{"compound": "O vacancy with 2 H atoms added near the interface between amorphous SiO2 and β-Ga2O3(-201)", "system": "depth 1.0 Å in β-Ga2O3 (from interface 1)", "method": "DFT (r2SCAN)", "remark": "one site in one model; the passivant doesn't stay bonded at the defect; includes a wider rearrangement of the stack; its depth differs with its charge; the same calculation in HSE06 missed its lab check", "Fermi-level position of the +4/+2 charge-state crossover above the β-Ga2O3 VBM [eV]": 1.35}
{"compound": "O vacancy with added H near the interface of amorphous Al2O3 on β-Ga2O3(-201)", "system": "depth 6.0 Å in β-Ga2O3 (from interface 1)", "method": "TASK", "remark": "one site in one model; a metastable level in HSE06; the passivant doesn't stay bonded at the defect; the same calculation in HSE06 missed its lab check", "Fermi-level position of the +2/+1 charge-state crossover above the β-Ga2O3 VBM [eV]": 0.27}